lutetium oxybromide [P4/nmm, tetragonal] was studied in r²SCAN, averaged at 300 K, where its avg. mh* equals 1.81 m₀.

Sr2BiTaO6 [P2_1/c, monoclinic] was studied in r²SCAN, where its average electron effective mass equals 0.58 m₀.

Within r²SCAN, KCa4(BO3)3 [Ama2, orthorhombic] is found to have a density of 3.15 g/cm3 and an atomisation energy per atom of 6.17 eV/atom.

Within full matrix elements in PBEsol, on HSE06's bands, RbKZnPb [P21/m] (carriers: electrons) is found to have a μn computed using full matrix elements of 88 cm²/Vs.

Within linear response in PBEsol, niobium monosulfide [I4_1md, tetragonal] is found to have a total EPC strength of 0.66.

ScGa [Pm-3m, cubic] was studied in r²SCAN, for the best-conducting or the mean polarisation (remark: above a zero of ε1 at 0.60 eV that is too damped to count), where its lowest plasmon resonance energy (max-conductivity or avg. polarization) equals 14.38 eV.

Li7Ti2Al3 [P4mm, tetragonal] was studied in r²SCAN (remark: the magnetic order is undecided), where its total magnetic moment per atom equals 0.14 μB per atom.

Within GGA-PBEsol, HfGa5Al2B4 [P-3m1, trigonal] is found to have a ΔEf of -0.22 eV/atom.